1. Hf₅BN₄ (I4/m, tetragonal): r2SCAN meta-GGA spectral width of the hyperbolic region 0.00 eV, C* value in CIELAB colour space 28, L* 70, a* value 17, yellowness (b*) 21, minimum ħω_p over polarizations 5.74 eV
2. SnTi₃N (Cmcm, orthorhombic): r2SCAN meta-GGA spectral width of the hyperbolic region 0.00 eV, C* value in CIELAB colour space 2, L* 73.9, a* value 1, yellowness (b*) 1, minimum ħω_p over polarizations 1.73 eV
3. Pd₂Zr₄O (Fd3̄m, cubic): r2SCAN meta-GGA spectral width of the hyperbolic region 0.00 eV, C* value in CIELAB colour space 7, L* 72, a* value 7, yellowness (b*) 0.0, minimum ħω_p over polarizations 1.81 eV
4. Ga₂Ti₆C (P4/mmm, tetragonal): r2SCAN meta-GGA spectral width of the hyperbolic region 0.00 eV, C* value in CIELAB colour space 2, L* 77, a* value -2, yellowness (b*) 1, minimum ħω_p over polarizations 2.65 eV